Simulation summary

Q: What does r2SCAN+U give for Li$_3$Ni$_2$MnO$_6$ (No. 5)?
A: The enthalpy of formation is -1.78 eV per atom.

Q: What does r²SCAN give for MnPdSi (No. 62)?
A: The enthalpy of formation is -0.52 eV per atom.

Q: What does r²SCAN give for Sc$_2$FeGa (No. 225)?
A: The enthalpy of formation is -0.32 eV per atom.

Q: What does r²SCAN give for CaCO$_3$ (calcium carbonate) (No. 4)?
A: The enthalpy of formation is -2.42 eV per atom.
When CaCO3 (calcite, R-3c) is measured, the formation enthalpy is -1206.9 kJ/mol.

Q: What does PBE give for IrPb2 (I4/mmm)?
A: The enthalpy of formation is 0.24 eV per atom.

Task: estimate the r2SCAN+U+rVV10 result for FeBr$_2$·2H$_2$O (No. 8).
Answer: enthalpy of formation -0.98 eV per atom

Q: What does r²SCAN give for BaPb$_2$F$_6$ (No. 143)?
A: The enthalpy of formation is -3.08 eV per atom.

Q: What does r2SCANh give for Na$_2$TiO$_3$ (No. 36)?
A: The enthalpy of formation is -2.65 eV per atom.
In the lab, Na2TiO3 (A) shows a formation enthalpy of -1576.1 kJ/mol (298 K).